Simulation summary

At the r2SCAN+rVV10 level, ZnSnSb2 (100) covered by CdTe (100), coincidence cell 3 (remark: not checked against measurements) shows a valence offset (film less substrate) of -1.06 eV and a conduction offset (film less substrate) of -0.19 eV.

According to r2SCAN+rVV10 with HSE06 band edges, P43212 ZnP2(001) on R-3m RbHoO2(0001) (remark: 4f levels left out) has a valence offset (film less substrate) of -1.09 eV and a conduction offset (film less substrate) of -4.02 eV.

According to r2SCAN+rVV10, Ga2AsP (112) [zincblende (110)] covered by CuInSe2 (110), coincidence cell 2 (remark: not checked against measurements) has a valence offset (film less substrate) of 0.27 eV and a conduction offset (film less substrate) of -1.10 eV.

At the r2SCAN+rVV10 with HSE06 band edges level, GeSb2Te4 (0001) covered by ferroelectric orthorhombic ZrO2 (100) shows a valence offset (film less substrate) of -3.14 eV.

At the r2SCAN+rVV10 with HSE06 band edges level, Cu2MgSiS4 (110) covered by La2O2Se (01-11) shows a valence offset (film less substrate) of -0.29 eV and a conduction offset (film less substrate) of -0.13 eV.

According to r2SCAN+rVV10 with HSE06 band edges, WSe2 (0001) covered by Ca2Si (100) has a valence offset (film less substrate) of 1.25 eV and a conduction offset (film less substrate) of 0.51 eV.

According to r2SCAN+rVV10 with HSE06 band edges, AlGaAs2 (001) [zincblende (100)] covered by ZnSiAs2 (100), coincidence cell 4 (remark: not checked against measurements) has a valence offset (film less substrate) of 0.16 eV and a conduction offset (film less substrate) of 0.10 eV.

At the r2SCAN+rVV10 level, InP (110) covered by AgInSe2 (110) (remark: not checked against measurements) shows a valence offset (film less substrate) of 0.07 eV and a conduction offset (film less substrate) of -0.64 eV.

At the r2SCAN+rVV10 with HSE06 band edges level, Mg2NF (101) covered by Sr2PdO3 (001) shows a valence offset (film less substrate) of -0.45 eV and a conduction offset (film less substrate) of -2.09 eV.

According to r2SCAN+rVV10 with dielectric-dependent hybrid r2SCAN band edges, AlP (110) covered by ZnGeAs2 (110) (remark: not checked against measurements) has a valence offset (film less substrate) of 1.31 eV and a conduction offset (film less substrate) of -0.26 eV.

According to r2SCAN+rVV10 with HSE06 band edges, SnSe2 (0001) covered by hexagonal BN (0001) has a valence offset (film less substrate) of -0.45 eV and a conduction offset (film less substrate) of 3.80 eV.

At the r2SCAN+rVV10 with HSE06 band edges level, SiC2N4 (110) covered by Ge (110) shows a valence offset (film less substrate) of 2.49 eV and a conduction offset (film less substrate) of -2.40 eV.

According to r2SCAN+rVV10 with HSE06 band edges, Fddd Sc2S3(001) on Pnma GeS(001) has a valence offset (film less substrate) of -0.82 eV and a conduction offset (film less substrate) of -0.58 eV.

According to r2SCAN+rVV10 with HSE06 band edges, Ga2AsP (100) [zincblende (110)] covered by SrTa2O6 (100) has a valence offset (film less substrate) of -4.52 eV and a conduction offset (film less substrate) of -1.47 eV.

According to r2SCAN+rVV10 with HSE06 band edges, LaCuOS (101) covered by BaCu2S2 (001) has a valence offset (film less substrate) of 0.17 eV and a conduction offset (film less substrate) of -0.65 eV.

According to r2SCAN+rVV10 with HSE06 band edges, BaWO4 (001) covered by ZnSnP2 (100) has a valence offset (film less substrate) of 2.47 eV and a conduction offset (film less substrate) of -2.03 eV.